Calculated properties

At the r²SCAN level, Ba2Ti3Ru4O18 (No. 14) shows an electron density of states mass of 2.8 m_e, an effective density of conduction states at 300 K of 1.2e+20 per cm³, a distance to the next conduction band of its spin of 0.00 eV, a hole mass of 9.1 m_e, a hole density of states mass of 8.1 m_e and an effective density of valence states at 300 K of 5.8e+20 per cm³.
At the r2SCAN+rVV10 level, Rb2PdCrS4 (No. 70) shows a field gradient Vzz (Rb) of -0.82 ×10²¹ V/m², a field gradient's asymmetry (Rb) of 0.40, a quadrupole coupling size (Rb) of 2.64 MHz, a highest NQR line (Rb) of 1.35 MHz, a field gradient Vzz (Cr) of -2.91 ×10²¹ V/m² and a field gradient's asymmetry (Cr) of 0.36.
According to r²SCAN, Hf2Au6Ga (No. 12) has a mean Bader basin volume (Hf) of 12.9 Å³, a mean Bader basin volume (Au) of 20.5 Å³ and a mean Bader basin volume (Ga) of 13.6 Å³.
According to r²SCAN, Y3Ir4Sn4 (No. 71) has a colour CIELAB (L*) of 72, a colour CIELAB (a*) of 0.00, a colour CIELAB (b*) of 7 and a colour CIELAB (C*) of 7.
At the r²SCAN level, Ni2PtSb6 (No. 162) shows a resistivity times mean free path along worst axis of 44.6 ×10⁻¹⁶ Ω m².
According to r²SCAN, Na3PO3Se (No. 161) has an electrons per atom (filled shells, P 3p) of 1.5, a band centre from the valence band top (filled shells, P 3p) of -5.60 eV, an electrons per atom (filled shells, O 2p) of 5.1, a band centre from the valence band top (filled shells, O 2p) of -3.06 eV, an electrons per atom (filled shells, Se 4p) of 4.9 and a band centre from the valence band top (filled shells, Se 4p) of -0.70 eV.
According to r2SCAN+rVV10, LaCeSbBr2 (No. 156) has a states at Fermi level with spin-orbit coupling of 0.58 per eV per atom.
At the r2SCAN+U level, Ni2(OH)3Cl (No. 166) shows a calculated band gap of 2.9 eV.
At the r²SCAN level, NaScMo2O8 (No. 164) shows a distance to the next valence band of 0.02 eV.
At the r²SCAN level, MgPd4Au3 (No. 139) shows a quadrupole coupling size (Pd) of 38.5 MHz and a highest NQR line (Pd) of 11.4 MHz.
At the r²SCAN level, Pd6Zn5As (No. 71) shows an electrons per atom (filled shells, Pd 4d) of 9.5, a band centre from the Fermi level (filled shells, Pd 4d) of -3.35 eV, an electrons per atom (filled shells, Zn 3d) of 10, a band centre from the Fermi level (filled shells, Zn 3d) of -7.58 eV, an electrons per atom (filled shells, As 4s) of 1.7 and a band centre from the Fermi level (filled shells, As 4s) of -11.65 eV.
At the r²SCAN level, Y2Au2Sn (No. 127) shows a nearest neighbours (Au–Au) of 2.83 Å, a nearest neighbours (Y–Au) of 2.94 Å and a nearest neighbours (Au–Sn) of 3.10 Å.
According to HSE, NaLiLu2F8 (No. 63) has a calculated band gap of 9.5 eV.
According to r²SCAN, LaAgAl4Ge2 (No. 166) has a colour CIELAB (L*) of 78, a colour CIELAB (a*) of -3, a colour CIELAB (b*) of 2 and a colour CIELAB (C*) of 3.
At the r2SCAN+rVV10 shifted to the HSE06 gap level, C6H11Cd2Cl5N2O3 (No. 2) shows an onset of direct absorption at 1 per μm of 5.70 eV, a calculated onset above band gap of 0.13 eV, an onset of direct absorption at 10 per μm of 5.81 eV, a direct absorption at 589 nm of 0.00 per μm and an efficiency of an ideal solar cell 0.5 μm thick by direct absorption of 0.0 %.
According to r²SCAN, Mo4InAlC2 (P-6m2) has a permittivity at 633 nm (ε1) of 0.05 and a permittivity at 633 nm (ε2) of 11.